| crystal | space group | system | method | result |
|---|---|---|---|---|
| SiSSe | - | 2D sheet | HSE06@PBE | computed smallest direct gap 2.219 eV |
| WSSe | - | sheet, two layers, turned 180°, Se over a hollow | DFT-LDA | computed band gap 1.1 eV |
| intermetallic ZrTi | P$\bar{6}$m2 | 1/1 superlattice | revPBE | density of states within about 0.4 eV of the Fermi level 1.294 states/eV per atom |
| TaNbW$_{2}$C$_{2}$N$_{2}$ | Pmm2 | 1/1 superlattice | PET-OMAD-S (machine-learned potential) | shear modulus (Hill average) 217.3 GPa; Young's modulus (Hill average) 536.4 GPa; highest zone-centre vibration of the computed cell 674.3 cm⁻¹; Poisson's ratio (Hill average) 0.234; longitudinal speed of sound in a polycrystal 6.758 km/s; transverse speed of sound in a polycrystal 3.980 km/s |
| intermetallic PdPtCd$_{4}$Zn$_{2}$ | Pmm2 | 2/2 superlattice | DFT (PBE) | mean distance from Pd to its 12 nearest neighbours 2.920 Å |
| cubic perovskite cesium lead bromide | - | - | PET-OMAD-S (machine-learned potential) | energy of formation -1.4 eV/atom |
| Zn4P2IBr | P3m1 | 1 + 1 superlattice | PET-OMat-S+D3(BJ) (machine-learned potential) | bulk modulus 34 GPa |
| cubic antiperovskite lithium oxybromide | - | - | MACE-MPA-0 (machine-learned potential) | energy of formation -1.8 eV/atom |